DFT (PBEsol) predicts that cubic Cs₂NaTiBr₆ (Fm-3m, no. 225) has a magnetic moment per atom of 0.1 μB/atom. r2SCAN meta-GGA gives tetragonal FeCoGa (100) (I4mm, no. 107) (5.7 Å thick layer) a magnetic moment per atom of 1.5 μB/atom. HSEsol gives orthorhombic ErPt (Pnma, no. 62) a magnetic moment per atom of 1.5 μB/atom. WC gives the (100) surface of Fe5Ni7 (C2/m) (15.8 Å film) a magnetic moment per atom of 1.5 μB/atom. DFT (PBEsol) gives monoclinic Na₂US₃ (C2/m, no. 12) a magnetic moment per atom of 0.3 μB/atom. r2SCAN+rVV10 predicts that the (110) surface of VSnS4 (Imma) (9.8 Å film) (remark: doubtful) has a magnetic moment per atom of 0.1 μB/atom. r2SCAN meta-GGA predicts that a (100) surface slab of FeIr₂Rh (film thickness ca. 8 Å, Miller indices {110} in the underlying tetragonal lattice, Co substitution at the outermost Fe positions) has a magnetic moment per atom of 0.9 μB/atom. DFT (PBEsol) gives tetragonal TiNb₂Mn₃ (P4/mmm, no. 123) a magnetic moment per atom of 0.0 μB/atom. rMS-RPBEl gives monoclinic PdNi₄ (C2/m, no. 12) a magnetic moment per atom of 0.6 μB/atom. DFT (PBEsol) predicts that orthorhombic RhCo₅Ni₂ (100) (Pmmn, no. 59) (4.0 Å thick layer) has a magnetic moment per atom of 1.4 μB/atom. r2SCAN+rVV10 gives trigonal RuPdPtO₆ (P312, no. 149) a magnetic moment per atom of 0.2 μB/atom. DFT (PBEsol) predicts that tetragonal RhPd₄Ni₄ (I4/mmm, no. 139) has a magnetic moment per atom of 0.6 μB/atom. r2SCAN meta-GGA predicts that a (100) surface slab of Pt₄Ni₅ (thickness ≈ 8 Å, indexed as {110} in the underlying cubic cell, Co substituted for the outermost Ni) has a magnetic moment per atom of 0.9 μB/atom. AM05 gives a (0001) surface slab of Li₂NiO₂ (≈10 Å thick, Li → Na substitution at the outermost Li sites) a magnetic moment per atom of 0.4 μB/atom. HISS gives trigonal PdCo₂NiGe₂ (P3m1, no. 156) a magnetic moment per atom of 0.6 μB/atom. HISS gives tetragonal LaCoSb₂ (P4/nmm, no. 129) a magnetic moment per atom of 0.5 μB/atom.